According to ωB97M-V//ωB97X-D3(BJ), the gas-phase dissociative electron attachment e⁻ + RuMeCl3 → RuMeCl2 + Cl⁻ (remark: not checked against measurements; a ground state's spin is unsure) has a reaction threshold energy from thermochemistry at 0 K of -1.09 eV.